Calculated properties

| Crystal | Case | Functional | Remark | Result |
|---|---|---|---|---|
| the gas-phase protolysis Si(CH3)3(NH2) + NH3 → Si(CH3)2(NH2)2 + CH4 | - | PBE0-D3(BJ)//ωB97X-D3(BJ) | the same calculation in ωB97M-V missed its lab check on activation energies | ΔH‡ (298 K, singlet path, vs. separated reactants) 181.8 kJ/mol |
| reaction of BBr2I with HI to form BBrI2 and HBr in the gas phase | - | CCSD(T)//ωB97X-D3(BJ) | the same calculation in ωB97M-V missed its lab check on activation energies; its basis overbinds saddles with such heavy atoms, so the barrier is probably too low | ΔH‡ (298 K, singlet path, vs. separated reactants) 85.9 kJ/mol |
| gas-phase formation of ZrH3Cl and SiH3Cl from ZrH2Cl2 and SiH4 via ligand exchange | - | PBE0-D3(BJ)//ωB97X-D3(BJ) | not checked against measurements; the saddle lies below the separated products | ΔH‡ (298 K, singlet path, vs. separated reactants) 86.6 kJ/mol |
| the gas-phase insertion Ti(CH3)Cl3 + SiF2 → Ti(SiClF2)(CH3)Cl2 | - | PBE0-D3(BJ)//ωB97X-D3(BJ) | the same calculation in ωB97M-V missed its lab check on activation energies | ΔH‡ (298 K, singlet path, vs. separated reactants) -15.1 kJ/mol |
| reaction of GeH4 with CH3CH(CH3)OH to form GeH3OCH(CH3)2 and H2 in the gas phase | - | r²SCAN-D4//ωB97X-D3(BJ) | the same calculation in ωB97M-V missed its lab check on activation energies | ΔH‡ (298 K, singlet path, vs. separated reactants) 159.7 kJ/mol |
| the gas-phase oxidative addition Rh(hfac)(CO)2 + N2H4 → Rh(hfac)(NH2)2(CO)2 | hfac: hexafluoroacetylacetonate | PBE0-D3(BJ)//ωB97X-D3(BJ) | the same calculation in ωB97M-V missed its lab check on activation energies; spin-contaminated | ΔH‡ (298 K, singlet path, vs. separated reactants) 188.9 kJ/mol |
| gas-phase formation of WH(O)Cl3 and GeH3Cl from WOCl4 and GeH4 via ligand exchange | - | r²SCAN-D4//ωB97X-D3(BJ) | not checked against measurements; part of the path wasn't followed, so the barrier may be higher | ΔH‡ (298 K, singlet path, vs. separated reactants) 96.7 kJ/mol |
| reaction of SnCl4 with PH3 to form Sn(PH2)Cl3 and HCl in the gas phase | - | ωB97M-V//ωB97X-D3(BJ) | this method missed its lab check on activation energies | ΔH‡ (298 K, singlet path, vs. separated reactants) 121.3 kJ/mol |
| reaction of GeH2Cl2 with H2 to form GeH3Cl and HCl in the gas phase | - | PW6B95-D3(BJ)//ωB97X-D3(BJ) | the same calculation in ωB97M-V missed its lab check on activation energies | ΔH‡ (298 K, singlet path, vs. separated reactants) 199.9 kJ/mol |
| the gas-phase protolysis RhF6 + CH3CH2OH → Rh(CH3CH2O)F5 + HF | - | r²SCAN-D4//ωB97X-D3(BJ) | the same calculation in ωB97M-V missed its lab check on activation energies | enthalpy change from separated reactants to the quartet-path TS at 298 K 26.8 kJ/mol |
| the gas-phase protolysis ZrCl4 + CH3SH → Zr(CH3S)Cl3 + HCl | - | PBE0-D3(BJ)//ωB97X-D3(BJ) | the same calculation in ωB97M-V missed its lab check on activation energies; the saddle lies below the separated products | ΔH‡ (298 K, singlet path, vs. separated reactants) 44.7 kJ/mol |
| gas-phase abstraction Co(EtCp)2 + OH → Co(cyclo[C(CHCH3)CHCHCHCH])(EtCp) + H2O | - | ωB97M-V//ωB97X-D3(BJ) | this method missed its lab check on activation energies | TS enthalpy relative to isolated reactants (triplet surface, T = 298 K) -32.0 kJ/mol |
| gas-phase reaction Hf(N(CH3)2)3Cp + cyclo[CH2SiH2CH2SiH2] → Hf(CH2SiH2CH2SiH2(cyclo[CHCHCHCHCH]))(N(CH3)2)3 | second reactant: a molecular model of a carbosilane ring of two Si; surface modeled: a low-k organosilicate | PBE0-D3(BJ)//ωB97X-D3(BJ) | not checked against measurements; another of the model's groups binds in the highest saddle, which may lie too low | ΔH‡ (298 K, singlet path, vs. separated reactants) 180.6 kJ/mol |
| reaction of Ta(CH3)2(OH)Cl2 with H2O to form Ta(CH3)(OH)2Cl2 and CH4 in the gas phase | - | r²SCAN-D4//ωB97X-D3(BJ) | the same calculation in ωB97M-V missed its lab check on activation energies | ΔH‡ (298 K, singlet path, vs. separated reactants) 15.0 kJ/mol |
| the gas-phase protolysis InCp + HBr → InBr + CpH | - | CCSD(T)//ωB97X-D3(BJ) | the same calculation in ωB97M-V missed its lab check on activation energies; its basis overbinds saddles with such heavy atoms, so the barrier is probably too low | ΔH‡ (298 K, singlet path, vs. separated reactants) 38.4 kJ/mol |
| reaction of TaCl5 with CH3CH2OH to form Ta(CH3CH2O)Cl4 and HCl in the gas phase | - | PW6B95-D3(BJ)//ωB97X-D3(BJ) | the same calculation in ωB97M-V missed its lab check on activation energies | ΔH‡ (298 K, singlet path, vs. separated reactants) -12.6 kJ/mol |
| the gas-phase protolysis NbCl5 + CH3SH → Nb(CH3S)Cl4 + HCl | - | r²SCAN-D4//ωB97X-D3(BJ) | the same calculation in ωB97M-V missed its lab check on activation energies; the saddle lies below the separated products | ΔH‡ (298 K, singlet path, vs. separated reactants) 1.3 kJ/mol |
| reaction Hf(N(CH3)2)4(g) + Si2H6(g) → Hf(N(CH3)2)3(SiH3)(g) + SiH3N(CH3)2(g) | - | ωB97M-V//ωB97X-D3(BJ) | not checked against measurements | ΔH‡ (298 K, singlet path, vs. separated reactants) 42.4 kJ/mol |
| the gas-phase ligand exchange SiH2I2 + SiCl(CH3)3 → SiHClI2 + SiH(CH3)3 | - | PW6B95-D3(BJ)//ωB97X-D3(BJ) | not checked against measurements | ΔH‡ (298 K, singlet path, vs. separated reactants) 159.7 kJ/mol |
| vapor-phase protonolysis of Al(CH3CH(CH3)O)(CH3)2 with HI, yielding Al(CH3CH(CH3)O)(CH3)I + CH4 | - | ωB97M-V//ωB97X-D3(BJ) | this method missed its lab check on activation energies | ΔH‡ (298 K, singlet path, vs. separated reactants) 17.4 kJ/mol |
| gas-phase formation of B(CH2CH3)3 and Zn(C2H5)Br from BBr(CH2CH3)2 and Zn(C2H5)2 via ligand exchange | - | PW6B95-D3(BJ)//ωB97X-D3(BJ) | not checked against measurements | ΔH‡ (298 K, singlet path, vs. separated reactants) -5.2 kJ/mol |
| reaction of SiHCl(CH3)2 with H2 to form SiH2ClCH3 and CH4 in the gas phase | - | ωB97M-V//ωB97X-D3(BJ) | this method missed its lab check on activation energies | ΔH‡ (298 K, singlet path, vs. separated reactants) 280.3 kJ/mol |
| the gas-phase ligand exchange SiH(N(CH3)2)3 + GeH4 → SiH2(N(CH3)2)2 + GeH3N(CH3)2 | - | ωB97M-V//ωB97X-D3(BJ) | not checked against measurements | ΔH‡ (298 K, singlet path, vs. separated reactants) 136.1 kJ/mol |
| the gas-phase protolysis Nb(NH2)2Cl3 + NH3 → Nb(NH2)3Cl2 + HCl | - | r²SCAN-D4//ωB97X-D3(BJ) | the same calculation in ωB97M-V missed its lab check on activation energies; the saddle lies below the separated products | ΔH‡ (298 K, singlet path, vs. separated reactants) 20.2 kJ/mol |
| the gas-phase ligand exchange Ta((CH3)3CN)(N(CH3)2)3 + SiH2Cl2 → TaH((CH3)3CN)(N(CH3)2)2 + SiHCl2N(CH3)2 | - | PBE0-D3(BJ)//ωB97X-D3(BJ) | not checked against measurements | ΔH‡ (298 K, singlet path, vs. separated reactants) 20.8 kJ/mol |
| the gas-phase silylation Hf(N(CH3)2)3Cp + SiH4 → Hf(N(CH3)2)3(SiH3) + CpH | - | PW6B95-D3(BJ)//ωB97X-D3(BJ) | not checked against measurements | ΔH‡ (298 K, singlet path, vs. separated reactants) 228.4 kJ/mol |
| gas-phase ligand-exchange reaction Sb(N(CH3)2)3 + SiH2Cl2 → Sb(N(CH3)2)2Cl + SiH2ClN(CH3)2 | - | r²SCAN-D4//ωB97X-D3(BJ) | not checked against measurements; part of the path wasn't followed, so the barrier may be higher; a lower saddle may exist | ΔH‡ (298 K, singlet path, vs. separated reactants) 7.2 kJ/mol |
| GaF3 + SiCl3 → GaF2 + SiCl3F (abstraction, gas phase) | - | r²SCAN-D4//ωB97X-D3(BJ) | the same calculation in ωB97M-V missed its lab check on activation energies | enthalpy of the doublet transition state relative to the separated reactants at 298 K -38.0 kJ/mol |
| reaction of SiF4 with HN(CH3)2 to form SiF3N(CH3)2 and HF in the gas phase | - | PW6B95-D3(BJ)//ωB97X-D3(BJ) | the same calculation in ωB97M-V missed its lab check on activation energies | ΔH‡ (298 K, singlet path, vs. separated reactants) 86.7 kJ/mol |
| Al(C2H5)3 + CH3C(O)OH → Al(CH3C(O)O)(C2H5)2 + C2H6 (protonolysis, gas phase) | - | ωB97M-V//ωB97X-D3(BJ) | this method missed its lab check on activation energies | ΔH‡ (298 K, singlet path, vs. separated reactants) -90.6 kJ/mol |
| gas-phase formation of SiH3Cl and SiH3CH3 from SiH2ClCH3 and SiH4 via ligand exchange | - | r²SCAN-D4//ωB97X-D3(BJ) | not checked against measurements | ΔH‡ (298 K, singlet path, vs. separated reactants) 256.0 kJ/mol |
| RuF5 + (CH3)3CNH2 → Ru((CH3)3CNH)F4 + HF (protonolysis, gas phase) | - | ωB97M-V//ωB97X-D3(BJ) | this method missed its lab check on activation energies | enthalpy change from separated reactants to the quartet-path TS at 298 K -98.8 kJ/mol |